With r²SCAN, we obtain for InIr4SnZn2 (P4/mmm, #123) a volume-normalised absorption cross-section of a small spherical particle in water over 400–700 nm of 16 μm²/μm³ and a volume-normalised absorption cross-section of a small spherical particle in water over 700–1350 nm of 6.1 μm²/μm³.
With r²SCAN, we obtain for CaGeNi (C2/m, #12) a distance between the nearest nickel and germanium atoms of 2.27 Å and a distance between the nearest calcium and nickel atoms of 2.78 Å.